Calculated properties

crystal & space group & system & method & remark & result & measured \\
\hline
YSc2N3 & P-3m1 & (10-10) surface, 8.5 Å film & GGA-PBE & - & surface energy 2.85 J/m² & - \\
InAlPAs & R3m & S substituting for P (next to 1 Al and 3 In), 1 in 8 & GGA-PBE & - & computed gap between filled and empty levels 0.000 eV & - \\
GaAl5N3P3 & No. 8 & S_{N} defect (site 3 of 3), 1 in every 9 substituted & GGA-PBEsol & - & lattice constant a 12.81 Å; lattice constant b 3.518 Å; lattice constant c 8.572 Å; mean distance from the doped site to its 4 nearest neighbours 2.382 Å; change in volume per atom 4.353 % & - \\
zinc-blende SnC & F-43m & N substituting for C, 1 in 16 & PBE+D3(BJ) & doubtful & net spin moment of the cell 0.146 μB; largest spin moment on one atom 0.028 μB & - \\
zinc-blende AlP & - & - & PBEsol+D3(BJ) & - & static permittivity 10.4 & static permittivity = 10.2 (approximate value) \\
SiGeCO2 & No. 20 & - & rSCAN & doubtful: it includes the strain energy of another functional's geometry & energy of mixing from Ge2CO2 and Si2CO2 in the I-4m2 structure -10.55 meV/atom & - \\
In2Al2S5O & No. 5 & Sn_{In} defect, dopant: Sn, 12.5% & GGA-PBE & doubtful: the moment doesn't fit the electron count, so bands are partly filled on this k-mesh & net spin moment of the cell 0.889 μB; largest spin moment on one atom 0.287 μB & - \\
SiGe & Ama2 & (010) surface, 11.1 Å film, hydrogen-capped & HSE06@PBE & - & computed smallest direct gap 1.744 eV & - \\